DFT results

Within UppASD on a fit to orders in HSE06, CuNiO2 [C2/m, No. 12] is found to have a Néel temperature that the spin dynamics takes of 511 K, a frequency of the highest magnons at 300 K of 49.0 THz and a width of the highest magnons' line at 300 K of 4.0 THz.

Within UppASD on a fit to orders in HSE06, orthoferrite TmFeO3 is found to have a Néel temperature that the spin dynamics takes of 673 K, a frequency of the highest magnons at 300 K of 15.1 THz and a width of the highest magnons' line at 300 K of 1.3 THz.

SrMn2As2 [I4/mmm, No. 139] was studied in UppASD on a fit to orders in HSE06, where its Néel temperature that the spin dynamics takes equals 983 K, its frequency of the highest magnons at 300 K equals 32.6 THz and its width of the highest magnons' line at 300 K equals 1.9 THz.

Within UppASD on a fit to orders in HSE06, FeOsO4 [Pnc2, No. 30] is found to have a Néel temperature that the spin dynamics takes of 1139 K and a frequency of the highest magnons at 300 K of 48.5 THz.

Within UppASD on a fit to orders in HSE06, alpha-Fe2O3 [R-3c] is found to have a Néel temperature that the spin dynamics takes of 1070 K, a frequency of the highest magnons at 300 K of 23.8 THz and a width of the highest magnons' line at 300 K of 1.2 THz.

LiMnSb [P4/nmm] was studied in UppASD on a fit to orders in HSE06, where its Néel temperature that the spin dynamics takes equals 444 K, its frequency of the highest magnons at 300 K equals 25.8 THz and its width of the highest magnons' line at 300 K equals 2.0 THz.

AgF2 (argentic fluoride) [Cmce, No. 64] was studied in UppASD on a fit to orders in HSE06, where its Néel temperature that the spin dynamics takes equals 282 K.